Calculated properties

HSE06 + SOC predicts that Tl2HgSnSe4 (I-42m) has an undoped Seebeck coefficient α at 600 K (scattering rate ∝ DOS) of 142 μV K⁻¹ and an undoped Seebeck coefficient α at 900 K (scattering rate ∝ DOS) of 106 μV K⁻¹.